DFT results

monoclinic boron carbide (B₄C) (Cm), sodium interstitial defect
functional: DD-RSH-CAM
d_min(Na–C), q = +1: 1.91 Å

3C-silicon carbide (F4̄3m), sodium interstitial defect
functional: DD-RSH-CAM
d_min(Na–C), q = +1: 1.98 Å